stannite Cu₂ZnSiTe₄ [I-42m], Ti replacing Zn (TiZn), on 1 of 5 sublattice sites by HSE06 hybrid DFT => total spin moment ms of the cell 2 Bohr magnetons, maximum atom-resolved spin moment 1.561 Bohr magnetons
Al1 In2 P3 [P2₁], neutral P-site vacancy (VP) (next to 3 Al and 1 In), periodic cell with 24 atoms by SCAN0 (remark: doubtful) => total spin moment ms of the cell 0.000 Bohr magnetons, maximum atom-resolved spin moment 0.000 Bohr magnetons
TiSnS2Se2 [P-3m1], Nb substituting for Ti, 1 in 4 by MS1 (remark: doubtful) => total spin moment ms of the cell 0.999 Bohr magnetons, maximum atom-resolved spin moment 0.516 Bohr magnetons
Ba4 Ge1 I2 Te1 [P2/m], neutral Ge-on-Te antisite (GeTe), periodic cell with 32 atoms by TM => total spin moment ms of the cell 1.995 Bohr magnetons, maximum atom-resolved spin moment 0.177 Bohr magnetons